First-principles data

Cu on Ga's site next to Sn on Ga's site in zinc-blende GaAs (F-43m) (charge -1, atom: Cu with 4 As at 2.35 Å, part of the defect) was studied in HSE06 ΔSCF on r2SCAN geometries (remark: such values missed their lab check, which had only other elements; one k-point can split like atoms by about 0.3 eV), where its Cu 2p core-level binding energy shift relative to substitutional Cu on the Ga site in charge state -2 equals 0.32 eV.